Simulation summary

Q: What does PBEsol on HSE06 geometries give for a Be dopant on a C site (BeC) in 4H-silicon carbide (4H polytype, charge -1, spin 1/2, on the quasi-cubic site of C, about Cs symmetry, nucleus: Si with 3 C at 1.88 to 1.92 Å and 1 Be at 2.02 Å, 2.02 Å from the atom with the most spin, mean of 2 alike) (remark: the isotropic part lacks core polarization)?
A: The ²⁹Si isotropic hf coupling (A_xx + A_yy + A_zz)/3 is -127 MHz and the b(²⁹Si) (A∥ = a + 2b) is -25.5 MHz.

Task: estimate the r2SCAN on HSE06 geometries result for the Au-In pair (AuSi–InSi) in diamond cubic silicon (charge -1, spin 1/2, about Cs symmetry, nucleus: Si with 4 Si at 2.35 to 2.37 Å, 2.36 Å from the atom with the most spin, mean of 2 alike) (remark: the isotropic part lacks core polarization).
Answer: ²⁹Si isotropic hf coupling (A_xx + A_yy + A_zz)/3 -15.6 MHz and b(²⁹Si) (A∥ = a + 2b) -3.38 MHz